Simulation summary

ZrV2C2 (No. 166)
functional: OFR2
theoretical band gap: 0.00 eV

SnMoTe4 (No. 187)
functional: PBEsol+DMFT
theoretical band gap: 0.00 eV

ZnZrF6 (R-3)
functional: HSE06
theoretical band gap: 8.86 eV

In5As3S2O (No. 25)
functional: HSE06
theoretical band gap: 1.00 eV

LaNiIn2Si (Imm2)
functional: HSE06
theoretical band gap: 0.00 eV

CdHgS2 (No. 156), 4/4 SL
functional: AM05
remark: doubtful: the gap is so narrow that the bands may be crossed or inverted
theoretical band gap: 0.08 eV

HfZrO4 (P21/m)
functional: HSE06
theoretical band gap: 6.14 eV

SiSe2 (No. 72), P = 6 GPa
functional: GW (G0W0@HSE06)
theoretical band gap: 2.51 eV
measured: SiSe2 (phase not stated) at ambient pressure: band gap = 2.4 eV